First-principles data

According to r²SCAN + one-dimensional multiphonon theory with HSE06 coupling, the Pt_i defect in hexagonal GaN (overall spin moment 1 μB when the defect charge is +1, 0 μB when it is 0) (remark: from an extrapolated curve; such values missed their lab check badly, and real capture can be far faster) has a direct multiphonon-emission cross section for valence-band hole capture at 300 K, q = 0 of 1.4e-16 cm².
According to r²SCAN+rVV10//rev-vdW-DF2, the reaction Ru(CH2CHCHCH2)(PhEt)* + O* → Ru(CH2CHCHCH2)* + cyclo[C(CH2CH3)CH(O)CHCHCHCH]* on Ru(10-11) (PhEt: ethylbenzene) (remark: the same calculation in rev-vdW-DF2 missed its lab check; a lower path, on which other bonds change too, may exist; further bonds break past the saddle) has a transition-state energy relative to the separately adsorbed reactants of 4.02 eV.
At the HSE06 + transition-state theory with r²SCAN prefactors level, H interstitial in amorphous In-Ga-Zn-O (In:Ga:Zn = 1:1:4) (156-atom model no. 1) (remark: a learned potential made the glass; the activation energy is too high, to judge by measurements) shows an effective activation energy of defect diffusion, charge state +1, 100 to 400 °C of 1.09 eV and a lg(D_0 / cm² s⁻¹), charge state +1, Arrhenius fit over 100–400 °C of -1.2.
According to LDA, In-doped polar orthorhombic ZrO2 (Pca2₁) with In on 6.25% of cation sites and charge-compensating vacancies on 1.56% of O sites ((111) film, biaxial strain ε = -2%, one quasi-random cation arrangement in a Zr30In2O63 cell) (remark: not checked against measurements) has a cell length a of 5.175 Å, a b of 4.991 Å and a lattice parameter c of 5.020 Å.